DFT results

Calculations on MoO2Cl2 adsorbed on a full inhibitor layer of aniline (bound by aniline → C6H6N* + H*; 1.4 per nm²) on SiO2 (amorphous, dried, strained exposed Si, 1.4 free OH/nm²) (1.45 nm² cell) with r2SCAN+rVV10 (remark: one patch of a glass that a learned potential made; the slab has a lower form) yield a d(O_mol···H_inh), shortest of 2.27 Å, a closest approach of the molecule's O to any surface H atom of 1.84 Å, a closest approach of the molecule's Mo to any surface O atom of 2.33 Å, a h(Mo) of the precursor above the uppermost heavy atom of the unperturbed layer of -0.3 Å and a total Bader charge of the adsorbed molecule of -0.10 e. Calculations on Mo(CO)6 adsorbed on a full inhibitor layer of ethanethiol (bound by EtSH → C2H5S* + ½ H2; 5.9 per nm²) on bare molybdenum(110) (1.54 nm² cell) with r2SCAN+rVV10 yield a d(O_mol···H_inh), shortest of 2.58 Å, a h(Mo) of the precursor above the uppermost heavy atom of the unperturbed layer of 3.6 Å and a total Bader charge of the adsorbed molecule of -0.18 e. With r2SCAN+rVV10, we obtain for Hf(NO3)4 adsorbed on a full inhibitor layer of butanethiol (bound by BuSH → C4H9S* + ½ H2; 5.7 per nm²) on bare ruthenium(0001) (1.57 nm² cell) (remark: the adsorbed precursor is ionized, so this holds only at about one per cell) a d(O_mol···H_inh), shortest of 2.55 Å, a h(Hf) of the precursor above the uppermost heavy atom of the unperturbed layer of 3.5 Å and a total Bader charge of the adsorbed molecule of -0.41 e. With r2SCAN+rVV10, we obtain for Mo(CO)6 adsorbed on a full inhibitor layer of bis(dimethylamino)dimethylsilane (bound by SiMe2(NMe2)2 → SiC4H12N* + C2H6N*; 1.3 per nm²) on bare tungsten(110) (1.48 nm² cell) (remark: it binds more strongly between the inhibitors) a d(O_mol···H_inh), shortest of 2.59 Å, a h(Mo) of the precursor above the uppermost heavy atom of the unperturbed layer of 3.2 Å and a total Bader charge of the adsorbed molecule of -0.04 e.